Computed values

cadmium arsenide CdAs2 [I4122, No. 98], Ta_Cd center, 1 in every 8 substituted | AM05 (remark: doubtful: the moment doesn't fit the electron count, so bands are partly filled on this k-mesh) | net μ_spin per cell 1.149 μB | maximum local spin moment 0.678 μB
ScSi2TaO8 [I-4, No. 82], Hf_Sc center, 1 in every 4 substituted | OFR2 | net μ_spin per cell 0.998 μB | maximum local spin moment 0.194 μB
HfZr2S6, Ta substituting for Hf in a sheet, 1 in 4 | HSE12s (remark: doubtful: the k-mesh, or the interpolation on it, may be too coarse) | net μ_spin per cell 1 μB | maximum local spin moment 0.268 μB
potassium magnesium chloride KMgCl3 [P4/mbm, No. 127], V_Cl^{0} center (4-fold site), cell size N_atoms = 40 | GGA-PBEsol | net μ_spin per cell 1 μB | maximum local spin moment 0.066 μB
FePSe [P21/c], neutral P vacancy, 48-atom cell | TM | net μ_spin per cell 5 μB | maximum local spin moment 1.912 μB
FrLiPo [P4/nmm, No. 129], Cu_i^{0} center, cell size N_atoms = 24 | GGA-PBEsol (remark: doubtful) | net μ_spin per cell 0.000 μB | maximum local spin moment 0.000 μB
LaBrI2, Se substituting for Br in a sheet, 1 in 8 | PBEsol+D3(BJ) | net μ_spin per cell 1 μB | maximum local spin moment 0.703 μB
chromium titanium zirconium nitride CrTi2ZrN4 [P4/mmm, No. 123], V_Zr^{0} center, cell size N_atoms = 32 | GGA-PBEsol (remark: doubtful) | net μ_spin per cell 9.569 μB
Mg3Zn4S7 [Cm], neutral Zn vacancy (site 3 of 4), 42-atom cell | r²SCAN | net μ_spin per cell 2 μB | maximum local spin moment 0.273 μB
O1-NiO2, Br_O center, doped with 16.7% bromine | r²SCAN+D3(BJ) | net μ_spin per cell 1 μB | maximum local spin moment 0.355 μB
hafnium tungsten oxide HfWO5 [Pm, No. 6], V_W^{0} center (site 2 of 2), cell size N_atoms = 28 | GGA-PBEsol (remark: doubtful: the cell isn't fully relaxed) | net μ_spin per cell 5.984 μB | maximum local spin moment 0.617 μB
barium scandium copper telluride BaScCuTe3 [Cmcm, No. 63], Sc_i^{0} center, cell size N_atoms = 36 | r²SCAN+D3(BJ) (remark: doubtful: the moment doesn't fit the electron count, so bands are partly filled on this k-mesh) | net μ_spin per cell 1.556 μB | maximum local spin moment 0.544 μB